Computed values

Crystal & Space group & Case & Theory & Remark & Result \\
\hline
amorphous Ga2O3 & - & Ga atom (bonded to 5 O; 2.88 Å from the defect) at interstitial H (charge +1; as a hydroxyl; nearest metals Ga at 2.2 Å, Ga at 2.3 Å, Ga at 2.6 Å, Ga at 2.9 Å and Ga at 2.9 Å) & r2SCAN & not checked against measurements; a learned potential made the glass; includes a lasting rearrangement of the glass; without the cell's charged background, about 0.2 eV higher per unit of positive charge; with the core hole its sign may differ & initial-state Ga 1s core-level binding energy shift relative to the Ga average in the defect-free film -0.07 eV; initial-state chemical shift of the Ga 1s XPS binding energy from the same atom's defect-free value 0.09 eV \\
aqueous conversion of [Zn(C3H4N2)(H2O)5]²⁺ (octahedral, singlet, ligand bound by 1 ring N, protonated at ring N) to [Zn(C3H4N2)(H2O)4]²⁺ (trigonal bipyramidal, singlet, ligand bound by 1 ring N, protonated at ring N) & - & balanced by liquid water; ligand, in any protonation state: pyrazole & PBE0-D3(BJ)/SMD//B3LYP-D4 with no outer waters & not checked against measurements & standard Gibbs energy difference (products − reactants) at 25 °C 7.4 kJ/mol \\
ClF$_{3}$ adsorbed on silicon (100)-(2×1) with one OH and one H on every dimer, the OH groups lined up on the same side of the row & - & coverage 0.85 per nm², intact & RPBE-D3//r²SCAN+rVV10 & not checked against measurements; at best metastable, as a reacted form is lower in r2SCAN+rVV10 & binding energy to the surface (negative if bound) -0.60 eV \\
gas-phase reaction ZnMe(OH) → Zn(OH) + Me & - & - & r²SCAN-D4//PBE0-D3(BJ) & the same calculation in ωB97M-V missed its lab check & BDE at 298 K 297.4 kJ/mol \\
GaP & - & $\mathrm{Sn_{Ga}}$, charge +1 & r2SCAN & - & on-site IFC of Sn (isotropic) 12.9 eV/Å² \\
(01-12) InF$_{3}$ & - & ligand transfer F* + Hhfac → hfac* + HF, which hands hfac to a top In atom (originally bonded to 6 F), 1.17 nm² cell & rev-vdW-DF2//r²SCAN+rVV10 & not checked against measurements; the product has a lower form & reaction energy from the separated reactants to the separated products 0.56 eV; E$_{des}$ of the gaseous product 1.04 eV \\
Ti(CH3CH(CH3)O) adsorbed on Si-terminated C54-TiSi2(111) & - & - & RPBE//rev-vdW-DF2 & the same calculation in rev-vdW-DF2 missed its lab check & formation energy relative to Ti(s), CH$_{4}$(g), H$_{2}$O(g) and H$_{2}$(g) 0.71 eV \\
the gas-phase reaction Al(C2H5)2(MeCp) → Al(MeCp) + CH3CH2CH2CH3 & - & - & r²SCAN-D4//PBE0-D3(BJ) & not checked against measurements & ΔH$_{r}$(T = 298 K) 33.1 kJ/mol \\
gaseous N,N'-di-tert-butylacetamidine (HtBu-amd) & - & C atom (bonded to 3 H and C; C-C 1.53 Å; the 3rd highest in binding energy of 3 such; one of 2 alike), isolated molecule & HSE06 ΔSCF on r²SCAN+rVV10 geometries & - & E$_{B}$(C 1s) (E$_{vac}$ = 0, calibrated to one experimental line) 289.83 eV; ΔBE(C 1s) vs. gas-phase CH$_{4}$ (reference C bonded to 4 H) -1.01 eV \\
polar orthorhombic (Pca21) HfO2 with Fe on 6.25% of the cation sites and compensating vacancies on 1.56% of the O sites & - & stress-free, one quasi-random Hf30Fe2O63 cell, single domain, axis 1 the long one and 3 along the polarization as counted from fluorite & r²SCAN+rVV10 & not checked against measurements & piezoelectric coefficient e$_{33}$ -1.61 C/m2; piezoelectric coefficient e$_{31}$ -2.10 C/m2; piezoelectric coefficient e$_{32}$ -1.69 C/m2; piezoelectric coefficient e$_{15}$ -0.34 C/m2; piezoelectric coefficient e$_{24}$ 0.57 C/m2 \\
HfO$_{2}$ (amorphous, 6.7 surface OH per nm²) & - & surface O atom (bonded to 2 H and Hf; donating an H bond to Cl, donating an H bond to O; 0.1 Å below the adsorbate-free surface's top heavy atom) beside reacted Si2Cl6 (split into Cl5Si2 (on O) and Cl (with no bond to the surface)), coverage 0.84 per nm² & r²SCAN ΔSCF on r²SCAN+rVV10 geometries & its lab check passed, but had no case like this; one small patch, and a learned potential made the glass; other products may be lower & oxygen 1s ionisation energy referred to the adsorbate-free surface's vacuum level after calibration against a single measured line 537.79 eV; O 1s binding energy shift relative to the substrate peak 3.44 eV; initial-state contribution to the O 1s core-level shift relative to the substrate peak 1.78 eV; O 1s core-level shift from the substrate line (final-state part only) 1.66 eV \\
alpha-quartz SiO2 & P3221 & P on Si's site next to interstitial H, charge -1, spin 1/2, about C1 symmetry, nucleus: O with 1 Si at 1.59 Å and 1 P at 1.72 Å, 1.72 Å from the atom with the most spin & PBEsol on HSE06 geometries & this charge is never the stable one & ¹⁷O isotropic hyperfine coupling constant -70.5 MHz; b(¹⁷O) in A∥ = a + 2b -9.25 MHz; oxygen-17 quadrupole coupling constant (QCC) -5.45 MHz; local spin population from Voronoi analysis 0.070 electrons \\